Computed values

## Hf2 Mn1 Sb2 Ta3 (#6)
DFT-PBE results
near-Fermi-level density of states (DOS, window half-width ≈ 0.2 eV): 0.715 states/eV per atom
spin polarization P close to the Fermi level: -15.12 %
largest local magnetic moment (spin contribution): 2.000 Bohr magnetons

## As1 Bi1 La1 Mn1 (#139)
DFT-PBEsol results
near-Fermi-level density of states (DOS, window half-width ≈ 0.2 eV): 1.105 states/eV per atom
largest local magnetic moment (spin contribution): 2.825 Bohr magnetons

## Mo1 Ni1 Si1 (#216)
rev-vdW-DF2 results
near-Fermi-level density of states (DOS, window half-width ≈ 0.2 eV): 1.182 states/eV per atom
Fermi velocity averaged over the Fermi surface: 2.072 10⁵ m/s
spin polarization P close to the Fermi level: 15.95 %
largest local magnetic moment (spin contribution): 0.897 Bohr magnetons

## Fe5Co3Pt2 (R-3m)
DFT-PBE results
near-Fermi-level density of states (DOS, window half-width ≈ 0.2 eV): 1.171 states/eV per atom
spin polarization P close to the Fermi level: -74.44 %
largest local magnetic moment (spin contribution): 2.908 Bohr magnetons

## Sn1 Ti3 (#221), +0.75% strain applied along the [001] axis
DFT-PBE results
near-Fermi-level density of states (DOS, window half-width ≈ 0.2 eV): 1.425 states/eV per atom
Fermi velocity averaged over the Fermi surface: 1.832 10⁵ m/s
E_strain: 0.100 meV per atom
σ (uniaxial, tension positive): 0.242 GPa

## alpha-Ga
DFT-PBEsol results
near-Fermi-level density of states (DOS, window half-width ≈ 0.2 eV): 0.206 states/eV per atom

## C40 VSi2, -3% strain applied along the [11-20] axis
rev-vdW-DF2 results
near-Fermi-level density of states (DOS, window half-width ≈ 0.2 eV): 0.589 states/eV per atom

## Al2 B2 N3 Sb1 (#156)
DFT-PBEsol results
near-Fermi-level density of states (DOS, window half-width ≈ 0.2 eV): 0.201 states/eV per atom

## beta′-AgMg
DFT-PBE results
near-Fermi-level density of states (DOS, window half-width ≈ 0.2 eV): 0.294 states/eV per atom
Fermi velocity averaged over the Fermi surface: 12.78 10⁵ m/s
polycrystalline shear modulus in the Voigt-Reuss-Hill approximation: 27.72 GPa
isotropic Young's modulus in the Voigt–Reuss–Hill (VRH) scheme: 72.72 GPa
elastic constant C11: 79.75 GPa
elastic constant C12: 56.58 GPa
measured: C11 84 GPa (B2, single crystal, 298 K), C12 56.35 GPa (beta', single crystal, 300 K)

## Hf1 Si4 V1 (#38), [100]–[010] shear strain: +6.75%
DFT-PBEsol results
near-Fermi-level density of states (DOS, window half-width ≈ 0.2 eV): 0.540 states/eV per atom
E_strain: 23.21 meV per atom
shear stress σ_s: 7.814 GPa

## S5 Ta1 V1 (#6)
DFT (LDA) results
near-Fermi-level density of states (DOS, window half-width ≈ 0.2 eV): 0.506 states/eV per atom

## Na6CSe (P-6m2)
DFT-PBE results
near-Fermi-level density of states (DOS, window half-width ≈ 0.2 eV): 0.218 states/eV per atom